Simulation summary

## orthorhombic HfO₂ (Pca2₁), Si(Hf)-Oᵢ associate, charge +1, C1 symmetry
r²SCAN results
bond length O-O (at the defect): 1.337 Å
mean distance from Si to 3 O neighbours (for the defect's Si): 1.762 Å
net spin moment: 1 μB